At the r²SCAN molecular dynamics level, one impact of a neutral 8 eV He atom on clean W(100) surface (normally incident, aimed 1.87 Å from a top-layer W atom and 0.60 Å from one 1.5 Å deep, substrate temperature 0 K, depths relative to the highest substrate atom, negative above it) (remark: one trajectory, not a mean) shows a kinetic energy of the slab (at 0.7 fs) of 0.00 eV, a kinetic energy of the slab (at 4 fs) of 0.00 eV, a kinetic energy of the slab (at 7.4 fs) of 0.00 eV, a kinetic energy of the slab (at 10.9 fs) of 0.00 eV, a kinetic energy of the slab (at 14.8 fs) of 0.01 eV and a kinetic energy of the slab (at 20.7 fs) of 0.08 eV.

At the r²SCAN molecular dynamics level, one impact of a neutral 50 eV Xe atom on monoclinic-phase HfO2(-111) without adsorbates (0° off-normal, 0 K slab, initial line of flight 0.80 Å from O (z = 1.2 Å) and 1.59 Å from Hf (z = 1.2 Å), depth z positive into the slab from the outermost host atom) (remark: one trajectory, not a mean) shows a kinetic energy of the slab (at 45.7 fs) of 9.23 eV, a kinetic energy of the slab (at 51.6 fs) of 14.68 eV, a kinetic energy of the slab (at 126.6 fs) of 16.94 eV, a kinetic energy of the slab (at 252.4 fs) of 12.81 eV, a kinetic energy of the slab (at 404.6 fs) of 12.46 eV and a kinetic energy of the slab (at 494.6 fs) of 11.05 eV.

According to r²SCAN molecular dynamics, one impact of a neutral 50 eV Ar atom on clean MgO(100) (normal incidence, aimed 0.1 Å from the highest atom (O), path passing 0.09 Å from O at the top and 0.10 Å from Mg 2.1 Å below the top, slab at 0 K, depth below the host's highest atom (negative above)) (remark: one trajectory, not a mean) has a kinetic energy of the slab (at 362.2 fs) of 12.11 eV.

At the r²SCAN molecular dynamics level, one impact of a neutral 35 eV Ar atom on initially clean buckled-dimer Si(100)-p(2×2) with 10.2 Cl atoms added per nm² (normally incident, offset 0.1 Å from the centre of the widest interatomic gap at the top, straight-line path 0.29 Å from the Cl 1.1 Å below the top and 0.60 Å from the Si 3.0 Å below the top, T_s = 0 K, depth positive into the host from its highest atom, negative above) (remark: one trajectory, not a mean) shows a kinetic energy of the slab (at 45.7 fs) of 28.41 eV, a kinetic energy of the slab (at 68.7 fs) of 18.91 eV, a kinetic energy of the slab (at 104.6 fs) of 12.67 eV, a kinetic energy of the slab (at 142.7 fs) of 11.88 eV, a kinetic energy of the slab (at 220.7 fs) of 11.65 eV and a kinetic energy of the slab (at 259.5 fs) of 12.39 eV.

At the r²SCAN molecular dynamics level, one impact of a neutral 25 eV Ar atom on clean TiN(100) (normal incidence, on a line 0.63 Å from N at the top and 1.49 Å from Ti 0.2 Å below the top, slab at 0 K, depth measured down from the highest host atom, negative above it) (remark: one trajectory, not a mean) shows a kinetic energy of the slab (at 205.8 fs) of 9.42 eV and a kinetic energy of the slab (at 415.4 fs) of 4.88 eV.

According to r²SCAN molecular dynamics, one impact of a neutral 25 eV Ar atom on (0001) surface of 4H-SiC with every top-layer Si capped by a single H (incident along the surface normal, aim point 0.1 Å from the topmost Si, trajectory 0.10 Å from H (1.5 Å above the top) and 0.10 Å from a top Si, T = 0 K, depth measured down from the topmost host atom (negative above)) (remark: one trajectory, not a mean) has a kinetic energy of the slab (at 35.6 fs) of 6.55 eV, a kinetic energy of the slab (at 49.9 fs) of 8.09 eV, a kinetic energy of the slab (at 103.9 fs) of 6.99 eV, a kinetic energy of the slab (at 133.9 fs) of 8.45 eV, a kinetic energy of the slab (at 148.4 fs) of 7.79 eV and a kinetic energy of the slab (at 177 fs) of 4.04 eV.

According to r²SCAN molecular dynamics, one impact of a neutral 25 eV O atom on clean Ru(0001) surface (0° off normal, aimed 0.1 Å from the uppermost Ru, initial line of flight 0.10 Å from top Ru and 1.48 Å from Ru at depth 2.0 Å, T_sub = 0 K, depth w.r.t. the uppermost host atom (+ below, − above)) (remark: the pseudopotentials make the closest collision's repulsion too high; one trajectory, not a mean) has a kinetic energy of the slab (at 0.5 fs) of 0.00 eV, a kinetic energy of the slab (at 4.1 fs) of 0.00 eV, a kinetic energy of the slab (at 7.6 fs) of 0.02 eV, a kinetic energy of the slab (at 11.9 fs) of 1.24 eV, a kinetic energy of the slab (at 12.5 fs) of 2.80 eV and a kinetic energy of the slab (at 17.8 fs) of 11.24 eV.

According to r²SCAN molecular dynamics, one impact of a neutral 25 eV Ne atom on amorphous SiO2 (1.4 free OH nm⁻²) (0° off-normal, 0 K slab, initial line of flight 0.34 Å from O (z = 0.6 Å) and 1.46 Å from Si (z = 1.2 Å), depth z positive into the slab from the outermost host atom) (remark: the total energy wasn't well conserved; one trajectory, not a mean; a learned potential made the glass) has a kinetic energy of the slab (at 0.8 fs) of 0.00 eV, a kinetic energy of the slab (at 5.1 fs) of 0.00 eV, a kinetic energy of the slab (at 9.4 fs) of 0.24 eV, a kinetic energy of the slab (at 13.6 fs) of 6.85 eV, a kinetic energy of the slab (at 16.9 fs) of 15.86 eV and a kinetic energy of the slab (at 29.6 fs) of 10.99 eV.

According to r²SCAN molecular dynamics, one impact of a neutral 5 eV H atom on two-dimensional WSe2 monolayer (normal incidence, on a line 0.51 Å from Se at the top and 1.48 Å from W 1.7 Å below the top, slab at 0 K, depth measured down from the highest host atom, negative above it) (remark: one trajectory, not a mean) has a kinetic energy of the slab (at 71.1 fs) of 0.09 eV.

According to r²SCAN molecular dynamics, one impact of a neutral 25 eV Cl atom on substrate-free single-layer h-BN (normal incidence, on a line 0.71 Å from B and 0.73 Å from N, both at the top, slab at 0 K, depth measured down from the highest host atom, negative above it) (remark: one trajectory, not a mean) has a kinetic energy of the slab (at 323.4 fs) of 10.61 eV and a kinetic energy of the slab (at 364.9 fs) of 9.33 eV.

At the r²SCAN molecular dynamics level, one impact of a neutral 50 eV Ar atom on clean Cu(111) surface (angle to normal: 75°, impact parameters: 1.68 Å and 0.98 Å (two top-layer Cu atoms), slab temperature: 0 K, depth origin: topmost host atom, positive downward) (remark: one trajectory, not a mean) shows a kinetic energy of the slab (at 0.8 fs) of 0.00 eV, a kinetic energy of the slab (at 5 fs) of 0.00 eV, a kinetic energy of the slab (at 9.2 fs) of 0.00 eV, a kinetic energy of the slab (at 13.4 fs) of 0.00 eV, a kinetic energy of the slab (at 17.6 fs) of 0.00 eV and a kinetic energy of the slab (at 21.8 fs) of 0.00 eV.

At the r²SCAN molecular dynamics level, one impact of a neutral 5 eV O atom on bare (0001) surface of β-Si3N4 in a reconstructed form (0° off-normal, 0 K slab, initial line of flight 1.78 Å from N (z = 0.8 Å) and 0.46 Å from Si (z = 1.9 Å), depth z positive into the slab from the outermost host atom) (remark: the total energy wasn't well conserved; one trajectory, not a mean) shows a kinetic energy of the slab (at 1.1 fs) of 0.00 eV, a kinetic energy of the slab (at 9.1 fs) of 0.01 eV, a kinetic energy of the slab (at 16.8 fs) of 0.03 eV, a kinetic energy of the slab (at 24.8 fs) of 0.25 eV, a kinetic energy of the slab (at 31.3 fs) of 1.39 eV and a kinetic energy of the slab (at 40.2 fs) of 2.33 eV.